Computed values

When MgZrIrCo in F-43m is calculated with HSE06 hybrid DFT, the E_form is -0.49 eV per atom.